Simulation summary

r2SCAN+rVV10 predicts that a sheet of PdN₂O₆ (P2₁/c) (1-layer-thick film) (remark: doubtful) has a thickness t measured between outermost atomic centres of 4.345 Å and a unit cell dimension a of 5.440 Å.

HSEsol predicts that MoSTe (P3m1) has a computed energy separation between the highest filled and lowest empty states of 0.146 eV.

r²SCAN predicts that a neutral Hf vacancy defect (Vac_Hf) in HfTi₃C₂ (P3̄m1) (supercell size: 36 atoms, reference: pure elements) has a formation enthalpy of 4.8 eV.

r2SCAN+rVV10 predicts that a MgSc₃In₂(110) slab (P4/mmm) (7.5 Å thick) has an E_surf of 1.3 J m⁻².

HSE06 gives a neutral Sc vacancy in ScSnO2 (R-3m) (28-atom cell, from the pure elements) (remark: doubtful: it includes the strain energy of another functional's geometry) a formation enthalpy of 9.0 eV.

PBEsol predicts that a neutral Se vacancy defect (Vac_Se) (next to 2 Hg and 2 Zn) in HgZnSeTe (P1) (supercell size: 32 atoms, reference: pure elements) has a formation enthalpy of 2.1 eV.

HSE06 gives a BaHgAsF(100) slab (P4/nmm) (6.7 Å thick) (remark: doubtful: it includes the strain energy of another functional's geometry) an E_surf of 0.5 J m⁻².

r²SCAN predicts that Cr12Ga2Sn (I4/m) has a formation energy of 0.3 eV per atom.

r²SCAN gives zircon-type ScAsO4 (I41/amd) a formation energy of -2.5 eV per atom.

PET-MAD-S 1.6 (machine-learned potential) predicts that substitutional Sb on the Si site (Sb_Si) (site 3 of 9) in SnSi₃ (P3m1) (substituted fraction x = 1/27) has an energy of substitution of 0.4 eV.

HSE06 predicts that an Y₂Mo₂Ge₂C(100) slab (C2/m) (9.2 Å thick) has a computed bandgap energy of 0.0 eV.

PBEsol gives a HfAuAg(100) slab (P4/nmm) (6.9 Å thick) a vacuum work function of 3.8 eV.